Calculated properties

[PBEsol] Y8Ag2Ga in C2/m, (110) surface, thickness t = 9.8 Å: surface energy = 1.3 J/m2
[HSE06] Ta2VRu5 in Pbam, point defect Hf_V, sublattice concentration 1/4: density of states within about 0.4 eV of the Fermi level = 0.334 states/eV per atom